Simulation summary

Task: estimate the r²SCAN result for AlO4V (C2/m) (temperature: 600).
Answer: lattice thermal conductivity in its best direction at 600 K by the Boltzmann equation in r2SCAN 9.32 W/(m K), mean lattice thermal conductivity with one isotope of each element at 600 K by the Boltzmann equation in r2SCAN 7.00 W/(m K), share of the heat-carrying phonons' scattering that is by four-phonon collisions at 600 K by the Boltzmann equation in r2SCAN 11 % and free path beyond which half of the heat is carried at 600 K by the Boltzmann equation in r2SCAN 19.5 nm